DFT results

A C atom (bonded to H and 2 C; C-C 1.38 to 1.43 Å) of intact adsorbed Pt(MeCp)Me3 on bare, unpassivated (10-10) GaN (surface coverage 1.01 nm⁻²) was studied in r2SCAN on r2SCAN+rVV10 geometries (remark: partly dissociated, with a bond stretched by over 18%; at best metastable, as a reacted form is lower), where its atoms-in-molecules (AIM) charge on C in the ground state equals -0.03 e, its Bader charge of C with the core hole (hole charge included) equals -1.20 e and its Bader electrons gained by the adsorbate upon core-hole creation (overestimates the charge transfer) equals 0.26. Within r2SCAN ΔSCF on HSE06 geometries, an N atom (bonded to 3 Si at 1.75 to 1.77 Å; 2.2 Å from the defect's centre; 4.4 Å into the amorphous Si3N4 from the interface) at interstitial H (charge -1; 4.6 Å into the amorphous Si3N4 from the interface) in a stack of Si<sub>3</sub>N<sub>4</sub>/Si(001) stack (remark: atoms' shifts narrowly missed their lab check; one small model of the interface) is found to have a N 1s core-level shift with respect to the mean binding energy in the interior of a-Si<sub>3</sub>N<sub>4</sub> without the defect of -0.29 eV. A C atom (in C12H9Co2O6; bonded to 3 H and C; one of 3 alike) of reacted dicobalt hexacarbonyl tert-butylacetylene (split into C12H9Co2O6 (on N and Si) and H (on N)) on adsorbate-free β-Si<sub>3</sub>N<sub>4</sub>(0001) (surface coverage 0.67 nm⁻²) was studied in HSE06 ΔSCF on r2SCAN+rVV10 geometries (remark: its lab check passed, but had no case like this; the surface is metastable, as it has a lower form; other products may be lower), where its C 1s core-level binding energy (CLBE, from the surface's pre-adsorption vacuum level, aligned to one measured peak) equals 289.86 eV. Within DD-PBE0 on HSE06 geometries, a complex of indium incorporated on the tin sublattice and antimony incorporated on the tin sublattice in rutile tin(IV) oxide (charge +1, spin 1/2, about Cs symmetry, nucleus: Sn with 6 O at 2.05 to 2.08 Å, 4.77 Å from the atom with the most spin, mean of 2 alike) (remark: the isotropic part lacks core polarization) is found to have an a<sub>iso</sub>(¹¹⁹Sn) of 16.7 MHz and an axial component b of the tin-119 hyperfine tensor (A∥ = A<sub>iso</sub> + 2b) of -0.88 MHz. a single N<sub>2</sub> molecule on suspended graphene with a two-atom vacancy surrounded by 4 N dopants substituting the rim carbons was studied in rev-vdW-DF2 on r2SCAN+rVV10 geometries (remark: r2SCAN+rVV10 missed its lab check on the few such cases measured; the gas bonds to the opening on its way, and may stay there; the molecule splits and forms again on the way; partly strain, at r2SCAN+rVV10's lattice constant), where its ΔE<sub>TS</sub> for permeation (vs. free gas) equals 4.76 eV and its permeation barrier from the physisorbed state equals 4.92 eV. the surface reaction CH<sub>3</sub>CH<sub>2</sub>OH(ads) → CH<sub>2</sub>CH<sub>2</sub>OH(ads) + H(ads) on Cp-covered Mo(110) (2.3 Cp nm⁻²) (slab area 1.75 × 10⁻¹⁴ cm² per cell) was studied in r2SCAN+rVV10//rev-vdW-DF2 (remark: the same calculation in rev-vdW-DF2 missed its lab check on clean surfaces' barriers; the clean surface's cell may differ in width), where its ΔE<sub>TS</sub> relative to the clean surface (gas-phase reference for both) equals 0.40 eV. Within PBEsol ΔSCF on r2SCAN+rVV10 geometries, an N atom (in NH2; bonded to 2 H, and to C of the surface; accepting an H bond from O, donating an H bond to O) of reacted NH3 (split into CH5N (with CH3 from the slab, with no bond to the surface) and H (on O)) on α-cristobalite SiO2(101) with 4.9 OCH3 per nm² (coverage 0.61 per nm²) (remark: not checked against measurements; other products may be lower) is found to have a N 1s chemical shift referenced to the nitrogen atom bonded to 3 H in the free NH<sub>3</sub> molecule of -1.08 eV. Within HSE06 on r2SCAN geometries, c-Si (Fd-3m) at a substitutional S doping level of 7.7×10²⁰ cm⁻³ (atomic fraction 1.56%) (periodically repeated neutral dopants, lattice constants fixed at the undoped r2SCAN values, no SOC) (remark: not checked against measurements; its carriers are neither clearly free nor bound) is found to have an energy shift of the top of the valence band on doping, with the cores of the host atoms lined up of -0.093 eV, an unfolded spectral weight of the valence band maximum of 96 % and a S-projected weight of the valence-band edge of 1.5 %. Within optB88-vdW//rev-vdW-DF2, the reaction Ru(cod)(CO)3* → Ru(cyclo[CCH2CH2CHCHCH2CH2CH])(CO)3* + H* on Ru(0001) precovered with 1.3 cod per nm² (1.59 nm² cell, cod: 1,5-cyclooctadiene) (remark: the same calculation in rev-vdW-DF2 missed its lab check on clean surfaces' barriers; an adsorbed state may be short-lived; only an estimate, as no saddle converged) is found to have an activation barrier relative to the adsorbed reactant of 0.76 eV. Within r2SCAN on HSE06 geometries, a complex of antisite gallium on the arsenic sublattice and nitrogen incorporated on the arsenic sublattice in zinc-blende gallium monoarsenide [F-43m] (charge -1, spin 1/2, about C1 symmetry, nucleus: As with 4 Ga at 2.44 to 2.59 Å, 3.81 Å from the atom with the most spin) is found to have an arsenic-75 quadrupolar coupling constant C<sub>Q</sub> of -13.7 MHz and a Voronoi spin population of the atom of 0.043 electrons. Within r2SCAN+rVV10, a surface Y atom (bonded to 5 O, and to O of the adsorbate; 0.8 Å below the adsorbate-free surface's top heavy atom) beside reacted hexafluoroacetylacetone (enol) (split into C5HF6O2 (on Y) and H (on O)) on bare bixbyite Y2O3(111) (coverage 0.52 per nm²) (remark: other products may be lower) is found to have a length of the shortest yttrium–oxygen bond of 2.20 Å, a max. Y-O bond distance of 2.40 Å and an yttrium–oxygen bond distance to the adsorbate of 2.71 Å. Within HSE06 on r2SCAN geometries, an O atom (of a hydroxyl; neighbours Ga at 1.92 Å (which has 5 O), Ga at 1.95 Å (4 O); H at 0.989 Å; 0.99 Å from the defect) at interstitial H (charge +1; as a hydroxyl; nearest metals Ga at 2.4 Å, Ga at 2.4 Å, Ga at 2.4 Å, Ga at 2.5 Å and Ga at 2.9 Å) in amorphous gallium zinc oxide with an atomic Ga:Zn ratio of 5:1 (remark: such values missed their lab check; a learned potential made the glass) is found to have a C_Q(¹⁷O) of 5.69 MHz and an asymmetry η<sub>Q</sub> of the quadrupole coupling tensor of 0.68.